DFT results

According to r2SCAN, averaged at 300 K, over all directions, ordered Sn$_{0.5}$Si$_{0.5}$O$_{2}$ (I4$_{1}$/amd) has a mean hole mass of 2.43 mₑ.

At the HSEsol level, Ti$_{2}$GeO$_{6}$ (I4$_{1}$/amd) shows a net magnetic moment of 0.00 μB/atom.